Task: estimate the r²SCAN+rVV10 result for Be4P2S in I-4m2.
Answer: ΔEf -0.6 eV per atom

Task: estimate the r2SCAN result for MoTi5C2N4 in R3m.
Answer: ΔEf -1.5 eV per atom

Q: What does r2SCAN give for RuBa3P3 in P1?
A: The ΔEf is -1.1 eV per atom.

Q: What does r2SCAN give for BeCd4O5 in Pca2_1?
A: The ΔEf is -1.6 eV per atom.